Simulation summary

formula  space group  method  result
BiLaTl2Se4  P2/m, No. 10  r2SCAN+rVV10  principal component of the electric field gradient at the lanthanum site 3.72 ×10²¹ V/m²; EFG asymmetry parameter η at the La site 0.03; magnitude of the La quadrupole coupling constant 18.5 MHz; max. NQR freq. (La) 3.97 MHz; principal component of the electric field gradient at the bismuth site 5.31 ×10²¹ V/m²; EFG asymmetry parameter η at the Bi site 0.80
SrTe2  I4/mcm  r2SCAN+rVV10  shear modulus 22.7 GPa; tensile modulus 56.5 GPa; Poisson's coefficient ν 0.25; crystal density 5.51 g/cm^3; bulk modulus 36.4 GPa; universal anisotropy 0.98